Ta4Rh13Pt3 (space group P4/mmm, No. 123)
functional: DFT-r2SCAN
G: 140 GPa
elastic modulus: 361 GPa

Li5V12O30 (space group C2/m, No. 12)
functional: DFT-r2SCAN
G: 40 GPa
elastic modulus: 106 GPa

TlSbO3 (space group R3m, No. 160)
functional: r2SCAN+rVV10
G: 58 GPa
elastic modulus: 153 GPa

BiInO3 (space group R3c, No. 161)
functional: DFT-r2SCAN
G: 32 GPa
elastic modulus: 84 GPa

Ra5Nb10O19 (space group I4/mmm, No. 139)
functional: DFT-r2SCAN
G: 88 GPa
elastic modulus: 223 GPa

Ba4TcO6 (space group I4/mmm, No. 139)
functional: DFT-r2SCAN
G: 50 GPa
elastic modulus: 129 GPa

Sr3Mg2As2Te2 (space group R-3m, No. 166)
functional: r2SCAN+rVV10
G: 31 GPa
elastic modulus: 76 GPa

CaPdSn2O6 (space group Cmmm, No. 65)
functional: r2SCAN+rVV10
G: 76 GPa
elastic modulus: 199 GPa

Zn4P6N12S (space group I-43m, No. 217)
functional: DFT-r2SCAN
G: 87 GPa
elastic modulus: 223 GPa

Al5GeP4 (space group I-4)
functional: DFT-PBEsol
G: 16 GPa
elastic modulus: 45 GPa

Pb2U3O11 (space group Cm, No. 8)
functional: DFT-r2SCAN
G: 34 GPa
elastic modulus: 89 GPa

GeAs2O7 (space group C2, No. 5)
functional: r2SCAN+rVV10
G: 61 GPa
elastic modulus: 155 GPa

Sr12Ca4BiAs3Te10 (space group R-3m, No. 166)
functional: r2SCAN+rVV10
G: 22 GPa
elastic modulus: 56 GPa

CaPd2Ga2 (space group I4/mmm)
functional: DFT-r2SCAN
G: 27 GPa
elastic modulus: 73 GPa

Cs2TeO3 (space group P321, No. 150)
functional: DFT-r2SCAN
G: 8 GPa
elastic modulus: 21 GPa

AlF3 (space group Cmmm, No. 65)
functional: DFT-r2SCAN
G: 53 GPa
elastic modulus: 132 GPa

Co39Ni40 (space group I4/m, No. 87)
functional: DFT-r2SCAN
G: 84 GPa
elastic modulus: 222 GPa

Ni21OsO22 (space group P-1)
functional: r2SCAN+U
G: 90 GPa
elastic modulus: 237 GPa

Na2Co5O10 (space group P21/m, No. 11)
functional: r2SCAN+U+rVV10
G: 44 GPa
elastic modulus: 113 GPa

Sr3Al10Si2 (space group I4/mmm, No. 139)
functional: DFT-r2SCAN
G: 34 GPa
elastic modulus: 87 GPa

Li4Mg3Zn9In4S20 (space group P1, No. 1)
functional: r2SCAN+rVV10
G: 24 GPa
elastic modulus: 64 GPa

Cs4NiPtAs4 (space group C2/m, No. 12)
functional: DFT-r2SCAN
G: 10 GPa
elastic modulus: 25 GPa

Co8Ir15Zn9 (space group P3m1, No. 156)
functional: DFT-r2SCAN
G: 120 GPa
elastic modulus: 309 GPa

CdAl (space group P63/mmc)
functional: DFT-r2SCAN
G: 24 GPa
elastic modulus: 65 GPa

CoSi4 (space group I4/mmm, No. 139)
functional: DFT-r2SCAN
G: 100 GPa
elastic modulus: 247 GPa

Mg3B2N4 (space group Ccce, No. 68)
functional: DFT-r2SCAN
G: 25 GPa
elastic modulus: 69 GPa

K8Tl3Nb2O6F9 (space group I4/mmm, No. 139)
functional: DFT-r2SCAN
G: 21 GPa
elastic modulus: 56 GPa

Pt2ThO4 (space group I41/a, No. 88)
functional: DFT-r2SCAN
G: 52 GPa
elastic modulus: 144 GPa

Re9Al8Si10 (space group I4mm, No. 107)
functional: DFT-PBEsol
G: 167 GPa
elastic modulus: 402 GPa

MnHf29N40 (space group C2/m, No. 12)
functional: DFT-r2SCAN
G: 129 GPa
elastic modulus: 320 GPa

MoPO4 (space group Cmcm, No. 63)
functional: DFT-r2SCAN
G: 46 GPa
elastic modulus: 120 GPa

Pt10As3Te17 (space group P-1, No. 2)
functional: DFT-r2SCAN
G: 29 GPa
elastic modulus: 73 GPa